First-principles data

Task: estimate the r2SCAN+rVV10 result for polar orthorhombic (Pca21) ZrO2 with Sr on 3.12% of the cation sites and Nb on 6.25% of the cation sites (stress-free, one quasi-random Zr29Nb2SrO64 cell, uniform polarization reversal with oxygen crossing the cation planes, through Pbcm) (remark: not checked against measurements).
Answer: switching barrier 121.3 meV per formula unit, energy of the reversed state relative to the start, with the dopants left in place -0.7 meV per formula unit and spontaneous polarization (half the charge switched along c) 66.2 μC/cm²

Q: What does r2SCAN give for polar orthorhombic (Pca21) Hf0.25Zr0.75O2 with Sc on 6.25% of the cation sites and compensating vacancies on 1.56% of the O sites (stress-free, one quasi-random Zr23Hf7Sc2O63 cell, uniform polarization reversal through the tetragonal structure) (remark: not checked against measurements)?
A: The switching barrier is 35.5 meV per formula unit, the energy of the reversed state relative to the start, with the dopants left in place is 4.4 meV per formula unit and the spontaneous polarization (half the charge switched along c) is 48.0 μC/cm².

Task: estimate the PBEsol result for wurtzite AlN:Mg,Zr (12.5 cation% Mg, 12.5 cation% Zr, dopants filling adjacent basal cation planes sequentially) (stress-free, Al36Mg6Zr6N48 cell, uniform polarization reversal through the layered hexagonal structure) (remark: not checked against measurements).
Answer: switching barrier 145.0 meV per formula unit, energy of the reversed state relative to the start, with the dopants left in place 0.0 meV per formula unit and spontaneous polarization (half the charge switched along c) 125.6 μC/cm²

Q: What does HSE06 on r2SCAN+rVV10 geometries give for Pca2₁ HfO<sub>2</sub> with 6.25% Sr on cation sites, compensated by vacancies on 3.12% of O sites ((111) film at 0% biaxial strain, one quasi-random Hf30Sr2O62 cell, uniform polarization reversal through the tetragonal structure) (remark: not checked against measurements; the tetragonal structure is distorted)?
A: The switching barrier is 67.7 meV per formula unit.